Calculated properties

Crystal & Space group & Case & expt. & Theory & Remark & Result \\
\hline
Hf2Zr2S5Se3 & P3m1 & neutral S vacancy (site 2 of 5), 36-atom cell & - & rVV10 & - & calculated widest DOS gap near the Fermi level E$_F$ 0.350 eV; calculated electronic gap between occupied and empty levels 0.000 eV \\
WMoSSe2Te & P3m1 & As substituting for Se (site 2 of 4), 1 in 12 & - & r2SCAN+D3(BJ) & - & lattice parameter a 3.325 Å; unit-cell parameter c 26.04 Å; doped-site bond distance d$_{avg}$, averaged over the 3 nearest neighbours 2.513 Å; ΔV$_{atom}$/V$_{atom}$ -0.798 % \\
anti-CdI2-type Ti$_2$O & - & - & - & vdW-DF3-opt1 & - & average DOS within approximately ±0.4 eV of the Fermi level 0.420 states/eV per atom \\
ZrNbSn2Se8 & Pm & - & - & HSE06+D3(BJ) & doubtful: it includes the strain energy of another functional's geometry & formation enthalpy -0.75 eV per atom \\
InZr$_2$ & C2/m, #12 & (100) surface plane, 11.5-Å-thick slab & - & HSE03 & - & WF 4.44 eV \\
ordered MgS$_{0.25}$Te$_{0.75}$ & Pmn2$_1$, #31 & Se incorporated on the S sublattice, sublattice concentration 1/4 & - & TM & doubtful: it includes the strain energy of another functional's geometry & ΔE$_{sub}$ 0.42 eV \\
Ga$_5$NiU & P4/mmm, #123 & neutral Ni-on-Ga antisite defect (12-fold site), relative to the pure elements, supercell of 28 atoms & - & PET-OMat-S (machine-learned potential) & not the ground state & defect formation energy 0.49 eV \\
ThAsS & P4/nmm, #129 & neutral S-site vacancy, calculated in a cell of 24 atoms & - & LDA & - & average DOS within approximately ±0.4 eV of the Fermi level 0.474 states/eV per atom \\
Cu$_2$Pt$_3$W & P4/mmm, #123 & (101) surface plane, 8.0-Å-thick slab & - & PBEsol & - & WF 5.30 eV \\
Co$_2$Si$_3$ & - & film with its surfaces parallel to the (0001) planes, ~9 Å thick & - & HSE06 & - & WF 4.63 eV \\
ordered Cd$_{0.125}$Zn$_{0.875}$O & Pmm2, #25 & - & - & HSEsol & - & calculated widest DOS gap near the Fermi level E$_F$ 1.976 eV; calculated electronic gap between occupied and empty levels 1.976 eV \\
Al$_2$Ga$_4$P$_3$Sb$_3$ & Cm, #8 & Ge incorporated on the Al sublattice (next to 2 P and 2 Sb), sublattice concentration 1/6 & - & r2SCAN & - & calculated electronic gap between occupied and empty levels 0.000 eV \\
CoRhMnSi & F$\bar{4}$3m, #216 & - & - & PBEsol+DMFT & - & largest local d moment surviving at long times in the paramagnet 3.614 μB; maximum equal-time d-shell moment 3.759 μB \\
monoclinic VTe$_2$ & - & - & - & HSE06+D3(BJ) & doubtful: it includes the strain energy of another functional's geometry & formation enthalpy -0.47 eV per atom \\
CuNi$_3$CaB & P6/mmm, #191 & - & - & HISS & - & average DOS within approximately ±0.4 eV of the Fermi level 0.223 states/eV per atom \\
Ti$_2$TeSe$_6$ & - & Po incorporated on the Te sublattice in a sheet, sublattice concentration 1/5 & - & r2SCAN & - & ΔE$_{sub}$ -0.20 eV \\
Cd$_3$ZnHg$_2$Mg$_2$S$_8$ & Pm, #6 & - & - & MACE-MPA-0 (machine-learned potential) & - & formation enthalpy -0.72 eV per atom \\
Pt$_2$ScLa$_2$ & P4/mbm, #127 & Co incorporated on the Pt sublattice, sublattice concentration 1/12 & - & r2SCAN & - & lattice parameter a 7.681 Å; unit-cell parameter c 4.186 Å; doped-site bond distance d$_{avg}$, averaged over the 9 nearest neighbours 3.004 Å; ΔV$_{atom}$/V$_{atom}$ -0.909 % \\
AlCaSiH & P3m1, #156 & (11$\bar{2}$0) surface plane, 10.3-Å-thick slab & - & AM05 & - & IP 4.03 eV \\
Al$_2$AgNi & P4/mmm, #123 & (110) surface plane, 12.3-Å-thick slab & - & LDA & doubtful: it includes the strain energy of another functional's geometry & surface formation energy 1.47 J/m^2 \\
Ag$_2$SrSbAs & P4/nmm, #129 & (100) surface plane, 9.2-Å-thick slab & - & PBEsol & - & WF 4.26 eV \\
AgRbI$_2$ & I$\bar{4}$m2, #119 & (100) surface plane, 4.5-Å-thick slab & - & HSE06 & - & ⟨d$_{NN}$⟩ 2.925 Å; film thickness measured between the outermost atomic centers 5.216 Å; min. internuclear distance 2.698 Å \\
Sc$_4$Sb$_2$PS & P2/m, #10 & neutral Sc-on-Sb antisite defect (site 1 of 2), relative to the pure elements, supercell of 32 atoms & - & r2SCAN+SOC & doubtful: it includes the strain energy of another functional's geometry & defect formation energy 4.39 eV \\
WYN$_3$ & Ama2, #40 & (010) surface plane, 7.2-Å-thick slab & - & HSE06 & - & surface formation energy 1.00 J/m^2 \\
TiZrSr$_2$O$_6$ & I4/m, #87 & (100) surface plane, 11.2-Å-thick slab & - & r2SCAN & - & electron affinity (EA) 2.96 eV \\
chalcopyrite GaAgS$_2$ & I$\bar{4}$2d, #122 & In incorporated on the Ga sublattice, sublattice concentration 1/8 & undoped GaAgS2 (I-42d): band gap 2.73 eV & HSE06 & - & calculated widest DOS gap near the Fermi level E$_F$ 2.124 eV; calculated electronic gap between occupied and empty levels 2.124 eV \\
SnGe$_2$Si$_2$C & Cm, #8 & - & - & PET-OMAD-S (machine-learned potential) & - & polycrystalline shear wave velocity 2.905 km/s; Θ$_D$ (elastic) 363.4 K \\
SnIn$_2$SrO$_6$ & R$\bar{3}$, #148 & (11$\bar{2}$0) surface plane, 11.1-Å-thick slab & - & r2SCAN+rVV10 & - & electron affinity (EA) 4.43 eV \\
SnCoF$_6$ & R$\bar{3}$, #148 & (10$\bar{1}$0) surface plane, 6.0-Å-thick slab & - & HSE12 & - & highest spin moment of any atom 2.713 μB \\
IrGe$_2$ & Fm$\bar{3}$m, #225 & neutral Ir-site vacancy, calculated in a cell of 24 atoms & - & PBEsol & - & average DOS within approximately ±0.4 eV of the Fermi level 0.457 states/eV per atom \\
Ruddlesden–Popper Ti$_2$Sr$_3$O$_7$ & I4/mmm, #139 & P incorporated on the Ti sublattice, sublattice concentration 1/8 & - & r2SCAN & - & lattice parameter a 3.881 Å; unit-cell parameter c 20.25 Å; doped-site bond distance d$_{avg}$, averaged over the 6 nearest neighbours 1.759 Å; ΔV$_{atom}$/V$_{atom}$ -1.521 % \\
AuNb$_2$Ta$_3$ & P4/mmm, #123 & (110) surface plane, 9.4-Å-thick slab & - & r2SCAN & - & average DOS within approximately ±0.2 eV of the Fermi level 1.104 states/eV per atom \\